Q: What does TPSS give for Ag4 B4 S1 Se6 Te1 (P1)?
A: The calculated band gap is 1.5 eV.